spinel cadmium chromium selenide [Fd-3m, no. 227], neutral cadmium on the chromium site (Cd$_\text{Cr}$), 28-atom supercell | revTPSS | cell spin magnetic moment: 20.02 μ_B | max. atomic spin moment m$_{s}$: 3.045 μ_B
MnS (manganese sulfide) [R-3m, no. 166], sulfur-site selenium (Se$_\text{S}$), on 1 of 14 sublattice sites | DFT (LDA) | cell spin magnetic moment: 0.000 μ_B | max. atomic spin moment m$_{s}$: 4.370 μ_B
EuIn2As2 [P63/mmc], neutral In interstitial, 30-atom cell | DFT-r2SCAN | cell spin magnetic moment: 41.57 μ_B | max. atomic spin moment m$_{s}$: 6.806 μ_B
ordered Ga$_{0.75}$Al$_{0.25}$N [Pm, no. 6], aluminum-site manganese (Mn$_\text{Al}$), on 1 of 4 sublattice sites | DFT-PBEsol | cell spin magnetic moment: 4 μ_B | max. atomic spin moment m$_{s}$: 3.422 μ_B
ordered Zr$_{0.5}$Ti$_{0.5}$O$_{2}$ [P2$_{1}$, no. 4], titanium-site vanadium, on 1 of 4 sublattice sites | DFT-PBE | cell spin magnetic moment: 1 μ_B | max. atomic spin moment m$_{s}$: 0.947 μ_B
Cd$_{6}$SSe$_{5}$ [P3m1, no. 156], neutral cadmium vacancy (V$_\text{Cd}$) (site 6 of 6), 36-atom supercell | PBE+D3 (remark: doubtful) | cell spin magnetic moment: 0.312 μ_B | max. atomic spin moment m$_{s}$: 0.054 μ_B
BiSb$_{3}$Se$_{2}$Te$_{4}$ [Cm, no. 8], neutral antimony vacancy (V$_\text{Sb}$) (site 1 of 3), 30-atom supercell | r2SCANh | cell spin magnetic moment: 1 μ_B | max. atomic spin moment m$_{s}$: 0.131 μ_B
hexagonal lanthanum chloride, neutral chlorine vacancy (V$_\text{Cl}$), 24-atom supercell | DFT-PBE | cell spin magnetic moment: 1 μ_B | max. atomic spin moment m$_{s}$: 0.378 μ_B
InGa$_{4}$AlP$_{6}$ [P3m1, no. 156], neutral aluminum on the phosphorus site (Al$_\text{P}$) (site 2 of 6), 36-atom supercell | DFT (LDA) (remark: doubtful) | cell spin magnetic moment: 0.238 μ_B | max. atomic spin moment m$_{s}$: 0.022 μ_B
ScTaO$_{4}$ (scandium tantalate) [I4$_{1}$md, no. 109], neutral tantalum vacancy (V$_\text{Ta}$), 36-atom supercell | DFT-PBE (remark: doubtful) | cell spin magnetic moment: 4.955 μ_B | max. atomic spin moment m$_{s}$: 0.839 μ_B
NaSi$_{2}$N$_{3}$ [Cmc2$_{1}$, no. 36], sodium-site cadmium (Cd$_\text{Na}$), 16.7% Cd doping | DFT-PBEsol (remark: doubtful: the moment doesn't fit the electron count, so bands are partly filled on this k-mesh) | cell spin magnetic moment: 0.597 μ_B | max. atomic spin moment m$_{s}$: 0.170 μ_B
barium monoferrite (BaFe$_{2}$S$_{4}$) [I4/m, no. 87], neutral iron self-interstitial (Fe$_\text{i}$), 28-atom supercell | DFT-PBE | cell spin magnetic moment: 2 μ_B | max. atomic spin moment m$_{s}$: 2.622 μ_B
SiO2 [Ima2], neutral Si vacancy, 36-atom cell | r2SCAN+D3(BJ)-ATM | cell spin magnetic moment: 4 μ_B | max. atomic spin moment m$_{s}$: 0.766 μ_B
K$_{2}$NiF$_{4}$ (potassium tetrafluoronickelate(II)) [I4/mmm, no. 139], neutral fluorine vacancy (V$_\text{F}$) (2-fold site), 28-atom supercell | DFT-r2SCAN | cell spin magnetic moment: 1 μ_B | max. atomic spin moment m$_{s}$: 1.723 μ_B
K$_{2}$TaSbO$_{6}$ [P4/mmm, no. 123], oxygen-site nitrogen (N$_\text{O}$) (next to 1 Sb and 1 Ta), 8.33% N doping | optB88-vdW | cell spin magnetic moment: 1 μ_B | max. atomic spin moment m$_{s}$: 0.463 μ_B
ordered In$_{0.5}$Ga$_{0.5}$Se$_{0.5}$Te$_{0.5}$ [P-6m2, no. 187], tellurium-site phosphorus (P$_\text{Te}$), on 1 of 8 sublattice sites | PBE+D3 (remark: doubtful: the moment doesn't fit the electron count, so bands are partly filled on this k-mesh) | cell spin magnetic moment: 0.555 μ_B | max. atomic spin moment m$_{s}$: 0.097 μ_B